[DFT (r2SCAN)] intermetallic NbPt₂ [Immm, no. 71], Cd_Nb, 1 of 9 replaced: substitution energy = 2.33 eV
[DFT (PBEsol)] barium zirconium tantalum oxide Ba₃ZrTa₂O₉ [P4/mmm, no. 123], Cl_O (site 2 of 4), 1 of 18 replaced: substitution energy = 4.57 eV
[PBEsol+D3(BJ)] Na2CaSnBr6 [R3], Li substituting for Na (site 2 of 2), 1 in 6: substitution energy = 0.02 eV
[LAK] Hf₂S (dihafnium sulfide) [P6₃/mmc, no. 194], Nb_Hf, 1 of 16 replaced (remark: doubtful: it includes the strain energy of another functional's geometry): substitution energy = 0.98 eV
[DFT (r2SCAN)] VSnS₂Se₂ [Cm, no. 8], N_Se (next to 1 Sn and 2 V), 1 of 12 replaced (remark: doubtful: it includes the strain energy of another functional's geometry): substitution energy = 0.79 eV
[PET-OMat-S (machine-learned potential)] titanium cobalt silicide TiCoSi [P-62m, no. 189], Bi_Co, 1 of 9 replaced: substitution energy = 4.07 eV
[hybrid DFT (HSE06)] orthorhombic magnesium silicon nitride [Pna2₁, no. 33], Sn_Si, 1 of 8 replaced (remark: doubtful: it includes the strain energy of another functional's geometry): substitution energy = 4.28 eV
[r²SCAN+SOC] intermetallic La₂RuNi₃ [R-3m, no. 166], Y_La, 1 of 8 replaced: substitution energy = -0.19 eV
[DFT (r2SCAN)] palladium tin fluoride PdSnF₆ [P-31c, no. 163], Cr_Pd, 1 of 6 replaced: substitution energy = -11.52 eV
[DFT (PBEsol)] MgO (magnesium monoxide) [Ibam, no. 72], S_O (site 1 of 3), 1 of 24 replaced (remark: doubtful: the cell isn't fully relaxed): substitution energy = 4.43 eV
[DFT (PBEsol)] Zr₄BN₂ [Cmcm, no. 63], F_N, 1 of 12 replaced: substitution energy = 0.37 eV
[PET-OMAD-S (machine-learned potential)] A15 elemental chromium, vanadium substitutional (14-fold site), 1 of 32 replaced: substitution energy = -0.14 eV
[r²SCAN+SOC] Nb2AlC MAX phase [P63/mmc], Pb substituting for Al, 1 in 8 (remark: doubtful: it includes the strain energy of another functional's geometry): substitution energy = 1.25 eV
[DFT (LDA)] titanium lead oxide Ti₆Pb₂O [P-3m1, no. 164], Bi_Pb, 1 of 6 replaced (remark: doubtful: it includes the strain energy of another functional's geometry): substitution energy = -0.11 eV
[DFT (PBEsol)] hexagonal tungsten silicide, As_W, 1 of 9 replaced: substitution energy = 4.18 eV
[hybrid DFT (HSE06)] rubidium iron telluride RbFe₂Te₃ [C222₁, no. 20], Rh_Fe, 1 of 8 replaced (remark: doubtful: it includes the strain energy of another functional's geometry): substitution energy = 0.22 eV
[DFT (PBEsol)] yttrium iron germanide YFeGe [I4/mmm, no. 139], Sn_Ge, 1 of 10 replaced: substitution energy = 0.86 eV
[DFT (PBEsol)] YB₄ (yttrium tetraboride) [P4/mbm, no. 127], Al_B (site 1 of 3), 1 of 32 replaced: substitution energy = 5.26 eV
[DFT (r2SCAN)] VWGeSi₃ [Amm2, no. 38], Hf_W, 1 of 6 replaced: substitution energy = 0.32 eV
[DFT (r2SCAN)] intermetallic Pd₂Cu₃ [C2/m, no. 12], Li_Pd, 1 of 12 replaced: substitution energy = -0.24 eV
[PET-OMat-S (machine-learned potential)] C40 CrSi2 [P6222], Br substituting for Si, 1 in 18: substitution energy = 4.89 eV
[MACE-MPA-0 (machine-learned potential)] manganese nickel silicide Mn₂Ni₃Si [P6₃/mmc, no. 194], Ge_Si, 1 of 6 replaced: substitution energy = 0.93 eV
[hybrid DFT (HSE06)] ZrPtIn [F-43m], Co substituting for Pt, 1 in 8: substitution energy = 2.71 eV
[DFT (r2SCAN)] GaAlAsSb [Cm], Ge substituting for Ga (site 1 of 3), 1 in 9 (remark: doubtful): substitution energy = 1.31 eV
[SevenNet-0 (machine-learned potential)] intermetallic YAg₈Al₄ [C2/m, no. 12], Li_Ag (12-fold site), 1 of 16 replaced: substitution energy = -0.25 eV
[GAM] Ag₂ZnSiO₄ [Pc, no. 7], Re_Zn, 1 of 4 replaced (remark: doubtful: it includes the strain energy of another functional's geometry): substitution energy = 4.60 eV
[hybrid DFT (HSE06)] WAs₂ (tungsten diarsenide) [C2/m, no. 12], Ir_W, 1 of 12 replaced: substitution energy = 0.26 eV
[hybrid DFT (HSE06)] lanthanum lead carbide La₃PbC [R-3m, no. 166], Bi_Pb, 1 of 7 replaced (remark: doubtful: it includes the strain energy of another functional's geometry): substitution energy = -0.34 eV
[r²SCAN+D3(BJ)] Sr6NbO8 [I4/mmm], Cl substituting for O (6-fold site), 1 in 16: substitution energy = 4.45 eV
[DFT (LDA)] MgB4 [Pnma], Cd substituting for B (4-fold site), 1 in 32 (remark: doubtful: it includes the strain energy of another functional's geometry): substitution energy = 5.37 eV
[r²SCAN+rVV10] intermetallic FeCu₂Al₄ [I4/mmm, no. 139], Si_Al, 1 of 20 replaced: substitution energy = 0.08 eV
[DFT (PBEsol)] barium nickel osmium oxide Ba₂NiOsO₆ [Fm-3m, no. 225], Y_Ba, 1 of 8 replaced: substitution energy = -0.83 eV